DFT results

[RPBE ΔSCF on r2SCAN+rVV10 geometries] clean TiN(100) surface, surface Ti atom (bonded to 5 N, and to O of the adsorbate; 0.3 Å above the adsorbate-free surface's top heavy atom; one of 3 alike) beside the adsorbed product of the step RuO4 → RuO3* + O*, coverage = 0.86/nm2 (remark: its lab check passed, but had no case like this; may be in another magnetic state; the product may have lower forms): core-level Ti 2p3/2 binding-energy shift (relative to the substrate's own line) = 0.41 eV
[r2SCAN ΔSCF on r2SCAN+rVV10 geometries] clean C54-TiSi₂(001), surface Ti atom (bonded to 8 Si, and to O of the adsorbate; level with the adsorbate-free surface's top heavy atom) beside intact adsorbed MeOH, coverage = 0.64/nm2 (remark: its lab check passed, but had no case like this; the thin slab distorts; the surface is metastable, as it has a lower form): core-level Ti 2p3/2 binding-energy shift (relative to the substrate's own line) = 0.67 eV, initial-state part of the Ti 2p3/2 shift (relative to the substrate's own line) = 1.03 eV, final-state (screening) part of the Ti 2p3/2 shift (relative to the substrate's own line) = -0.36 eV